BaCa2Br6 (space group P-31m, No. 162), (11-20) surface plane, 11.0 Å slab; r2SCAN meta-GGA; surface energy per unit area 0.3 J m⁻²
Sb3Te2Se2 (space group C2/m), (010) surface, 10.7 Å film; GGA-PBEsol; surface energy per unit area 0.3 J m⁻²